First-principles data

α-PbO2-type GeO₂ | mBJ | computed max. energy gap near E_F: 3.931 eV | computed E_LUMO − E_HOMO: 3.931 eV; vs lab value: GeO2 (rutile, P42/mnm): band gap = 4.68 eV
Hf₃TiAl₈ (R3m), Sc dopant on a Ti site, substitution level 1/4 | OFR2 (remark: doubtful: it includes the strain energy of another functional's geometry) | substitutional energy: -0.4 eV
(11-20) 1T-PdSe₂ surface (P-3m1), d_slab = 5.6 Å | HSE06 hybrid DFT (remark: doubtful: it includes the strain energy of another functional's geometry) | γ_surf: 0.7 J/m²
LaMnTiGe₂ (I-4m2) | PBEsol+DMFT | largest long-lived d-shell local moment in the paramagnetic state: 2.250 μ_B | max. instantaneous d moment: 2.860 μ_B
Ca₂In₄O₇N (P1), large pair separation | SOGGA11 (remark: doubtful: it includes the strain energy of another functional's geometry) | pair interaction energy E_int (negative values indicate attraction): -0.026 eV
(010) Ag₂SnSe₂Te surface (Cmc2₁), d_slab = 3.8 Å | HISS | computed min. direct gap: 2.118 eV
B2 MnPd, Re dopant on a Mn site, substitution level 1/16 | r2SCAN meta-GGA | density of states N(E) averaged over approximately E_F ± 0.4 eV: 0.507 states/eV per atom | electron spin polarization in an energy window around E_F: 1.17 % | maximum spin magnetic moment on a single atom: 4.316 μ_B
La₉Ru₄In₅ (I4/mmm) | HSE06 hybrid DFT | density of states N(E) averaged over approximately E_F ± 0.4 eV: 0.516 states/eV per atom